| crystal | space group | system | theory | remark | result |
|---|---|---|---|---|---|
| cubic Y₂O₃ | - | Ge_Y–Oᵢ complex, charge 0, spin 1/2, on the Y site with 6 O at a mean 2.28 Å, about C1 symmetry, nucleus: O with 1 Ge at 1.75 Å and 3 Y at 2.43 to 3.03 Å, 2.19 Å from the atom with the most spin | PBEsol on HSE06 geometries | this charge is never the stable one | ¹⁷O isotropic hyperfine coupling constant -99.8 MHz; electron–nuclear dipolar coupling constant T for ¹⁷O (A∥ = A_iso + 2T) -28.2 MHz; quadrupolar coupling constant χ of oxygen-17 -6.44 MHz; net spin within the atom's Voronoi cell 0.185 electrons |
| α-Al₂O₃ | - | C_O–Cuᵢ complex, charge 0, spin 1/2, about C1 symmetry, nucleus: O with 4 Al at 1.88 to 2.14 Å and 1 Cu at 2.10 Å, 2.1 Å from the atom with the most spin | HSE06 | - | ¹⁷O isotropic hyperfine coupling constant -16.0 MHz; electron–nuclear dipolar coupling constant T for ¹⁷O (A∥ = A_iso + 2T) -5.55 MHz; quadrupolar coupling constant χ of oxygen-17 2.60 MHz; quadrupole asymmetry parameter 0.42; net spin within the atom's Voronoi cell 0.028 electrons; atomic s spin population ρs (PAW sphere) 0.002 electrons |
| monoclinic HfO2 | P21/c | Ca on Hf's site next to Nb on Hf's site, charge -2, spin 1/2, about C1 symmetry, nucleus: O with 3 Hf at 2.08 to 2.28 Å and 1 Nb at 2.27 Å, 2.27 Å from the atom with the most spin | DD-PBE0 on HSE06 geometries | - | ¹⁷O isotropic hyperfine coupling constant -0.32 MHz; electron–nuclear dipolar coupling constant T for ¹⁷O (A∥ = A_iso + 2T) -3.17 MHz; net spin within the atom's Voronoi cell 0.030 electrons |
| wurtzite ZnO | P63mc | Ag on Zn's site next to a vacancy of O, charge +2, spin 1/2, about Cs symmetry, nucleus: O with 3 Zn at 1.94 to 2.00 Å and 1 Ag at 2.04 Å, 2.04 Å from the atom with the most spin, mean of 2 alike | HSE06 | - | ¹⁷O isotropic hyperfine coupling constant -18.4 MHz; electron–nuclear dipolar coupling constant T for ¹⁷O (A∥ = A_iso + 2T) -22.9 MHz; quadrupolar coupling constant χ of oxygen-17 -2.26 MHz; quadrupole asymmetry parameter 0.26; net spin within the atom's Voronoi cell 0.135 electrons; atomic s spin population ρs (PAW sphere) 0.003 electrons |
| monoclinic ZrO2 | P21/c | C on O's site next to La on Zr's site, charge 0, spin 1/2, on the O site with 4 Zr at a mean 2.21 Å, about C1 symmetry, nucleus: O with 1 C at 1.39 Å and 3 Zr at 2.23 to 2.45 Å, 1.39 Å from the atom with the most spin | PBEsol on HSE06 geometries | - | ¹⁷O isotropic hyperfine coupling constant -9.66 MHz; electron–nuclear dipolar coupling constant T for ¹⁷O (A∥ = A_iso + 2T) -32.5 MHz; quadrupolar coupling constant χ of oxygen-17 -6.17 MHz; net spin within the atom's Voronoi cell 0.194 electrons |
| anatase TiO2 | I41/amd | Ni on Ti's site, charge +1, spin 1/2, about Cs symmetry, nucleus: O with 1 Ni at 1.88 Å and 2 Ti at 1.96 to 1.99 Å, 2.6 Å from the atom with the most spin, mean of 2 alike | PBEsol on HSE06 geometries | a lower, rearranged state exists | ¹⁷O isotropic hyperfine coupling constant -3.81 MHz; electron–nuclear dipolar coupling constant T for ¹⁷O (A∥ = A_iso + 2T) -5.48 MHz; quadrupolar coupling constant χ of oxygen-17 -6.52 MHz; net spin within the atom's Voronoi cell 0.026 electrons |
| sinoite (Si₂N₂O) | - | N_O–O_N complex, charge -1, spin 1/2, about C1 symmetry, nucleus: O with 2 Si at 1.62 Å, 3.5 Å from the atom with the most spin | HSE06 | this charge is never the stable one | ¹⁷O isotropic hyperfine coupling constant -7.35 MHz; electron–nuclear dipolar coupling constant T for ¹⁷O (A∥ = A_iso + 2T) -1.42 MHz; quadrupolar coupling constant χ of oxygen-17 -5.47 MHz; quadrupole asymmetry parameter 0.06; net spin within the atom's Voronoi cell 0.036 electrons; atomic s spin population ρs (PAW sphere) 0.001 electrons |
| ZrSiO₄ | I4₁/amd, No. 141 | F_O–V_Zr complex, charge 0, spin 1/2, about C1 symmetry, nucleus: O with 1 Si at 1.63 Å and 2 Zr at 2.13 to 2.29 Å, 2.84 Å from the atom with the most spin | DD-PBE0 on HSE06 geometries | this charge is never the stable one | ¹⁷O isotropic hyperfine coupling constant -4.07 MHz; electron–nuclear dipolar coupling constant T for ¹⁷O (A∥ = A_iso + 2T) -3.83 MHz; net spin within the atom's Voronoi cell 0.019 electrons |
| HfZrO₄ | Pc, No. 7 | La_Hf–V_O complex, polar orthorhombic phase, Hf and Zr in alternate (001) planes, charge -2, spin 1/2, on the O site with 2 Hf and 1 Zr at a mean 2.11 Å, about C1 symmetry, nucleus: O with 2 Zr at 2.04 to 2.12 Å and 1 Hf at 2.07 Å, 6.22 Å from the atom with the most spin | r2SCAN on HSE06 geometries | in a test radical the isotropic part was over 25% off the all-electron value | ¹⁷O isotropic hyperfine coupling constant -10.1 MHz; electron–nuclear dipolar coupling constant T for ¹⁷O (A∥ = A_iso + 2T) -3.25 MHz |
| hexagonal La₂O₃ | - | Hf_La–N_O complex, charge +1, spin 1/2, on the O site with 6 La at a mean 2.73 Å, about C1 symmetry, nucleus: O with 4 La at 2.36 to 2.48 Å, 4.88 Å from the atom with the most spin | PBEsol on HSE06 geometries | this charge is never the stable one | ¹⁷O isotropic hyperfine coupling constant -4.25 MHz; electron–nuclear dipolar coupling constant T for ¹⁷O (A∥ = A_iso + 2T) -3.13 MHz; quadrupolar coupling constant χ of oxygen-17 -0.66 MHz; net spin within the atom's Voronoi cell 0.020 electrons |
| beta-Ga₂O₃ | C2/m, No. 12 | Al_Ga–Li_Ga complex, charge -1, spin 1/2, on the Ga site with 4 O at a mean 1.84 Å and the Ga site with 6 O at a mean 2.00 Å, about C1 symmetry, nucleus: O with 2 Ga at 2.01 Å and 1 Li at 2.05 Å, with the most spin | HSE06 | - | ¹⁷O isotropic hyperfine coupling constant -47.5 MHz; electron–nuclear dipolar coupling constant T for ¹⁷O (A∥ = A_iso + 2T) -134 MHz; quadrupolar coupling constant χ of oxygen-17 -14.6 MHz; quadrupole asymmetry parameter 0.23; net spin within the atom's Voronoi cell 0.918 electrons; atomic s spin population ρs (PAW sphere) 0.013 electrons |
| MgO | Fm-3m, No. 225 | Tc_Mg, charge +3, spin 1, about D4h symmetry, nucleus: O with 6 Mg at 2.04 to 2.14 Å, 4.67 Å from the atom with the most spin, mean of 8 alike | r2SCAN on HSE06 geometries | in a test radical the isotropic part was over 25% off the all-electron value | ¹⁷O isotropic hyperfine coupling constant -0.26 MHz; electron–nuclear dipolar coupling constant T for ¹⁷O (A∥ = A_iso + 2T) -0.21 MHz |
| alpha-quartz SiO2 | P3221 | Sn on Si's site next to Zr on Si's site, charge +1, spin 1/2, about C1 symmetry, nucleus: O with 1 Si at 1.61 Å and 1 Zr at 1.89 Å, 2.55 Å from the atom with the most spin | DD-PBE0 on HSE06 geometries | - | ¹⁷O isotropic hyperfine coupling constant -6.56 MHz; electron–nuclear dipolar coupling constant T for ¹⁷O (A∥ = A_iso + 2T) -4.54 MHz; quadrupolar coupling constant χ of oxygen-17 -2.93 MHz; net spin within the atom's Voronoi cell 0.022 electrons |
| bixbyite In2O3 | Ia-3 | Mo on In's site next to interstitial F, charge 0, spin 1, on the In site with 6 O at a mean 2.19 Å, about C1 symmetry, nucleus: O with 1 Mo at 1.96 Å and 2 In at 2.10 to 2.17 Å, 1.96 Å from the atom with the most spin | r2SCAN on HSE06 geometries | in a test radical the isotropic part was over 25% off the all-electron value | ¹⁷O isotropic hyperfine coupling constant -3.22 MHz; electron–nuclear dipolar coupling constant T for ¹⁷O (A∥ = A_iso + 2T) -2.75 MHz |
| antiferrodistortive SrTiO₃ | - | Al_Ti–V_O complex, charge +2, spin 1/2, on the O site with 4 Sr and 2 Ti at a mean 2.49 Å, about C1 symmetry, nucleus: O with 1 Al at 1.85 Å, 1 Ti at 2.28 Å and 4 Sr at 2.70 to 2.93 Å, with the most spin, mean of 2 alike | r2SCAN on HSE06 geometries | some of the distortion may be the host's own; in a test radical the isotropic part was over 25% off the all-electron value | ¹⁷O isotropic hyperfine coupling constant -68.8 MHz; electron–nuclear dipolar coupling constant T for ¹⁷O (A∥ = A_iso + 2T) -70.2 MHz |
| C | Fd-3m | Be on C's site next to O on C's site, charge +1, spin 1/2, about Cs symmetry, nucleus: O with 3 C at 1.59 to 1.61 Å and 1 Be at 1.64 Å, part of the defect, 2.73 Å from the atom with the most spin | r2SCAN on HSE06 geometries | in a test radical the isotropic part was over 25% off the all-electron value | ¹⁷O isotropic hyperfine coupling constant 1.45 MHz; electron–nuclear dipolar coupling constant T for ¹⁷O (A∥ = A_iso + 2T) -1.35 MHz |